DFT results

HSE06 ΔSCF on r2SCAN+rVV10 geometries gives a surface O atom (bonded to 3 Al; accepting an H bond from O; 2.9 Å below the adsorbate-free surface's top heavy atom) beside intact adsorbed WOCl4 on amorphous Al2O3 with 7.2 OH per nm² (coverage 0.90 per nm²) (remark: its lab check passed, but had no case like this; one small patch, and a learned potential made the glass; the surface is metastable, as it has a lower form; a bond of the surface opens) an O 1s core ionization energy (relative to the vacuum level of the surface with no adsorbate, calibrated using one experimental peak) of 535.82 eV and an O 1s binding energy shift relative to the substrate peak of -0.17 eV.

PBEsol ΔSCF on r2SCAN+rVV10 geometries gives a surface O atom (bonded to Si, and to Hf of the adsorbate; 0.7 Å below the adsorbate-free surface's top heavy atom) beside reacted Hf(OEt)4 (split into C6H15HfO3 (on O) and C2H5O (on Si)) on amorphous SiO2 with 4.1 OH per nm² (coverage 0.34 per nm²) (remark: its lab check passed, but had no case like this; one small patch, and a learned potential made the glass; the surface is metastable, as it has a lower form; other products may be lower) an O 1s core ionization energy (relative to the vacuum level of the surface with no adsorbate, calibrated using one experimental peak) of 536.19 eV and an O 1s binding energy shift relative to the substrate peak of -1.98 eV.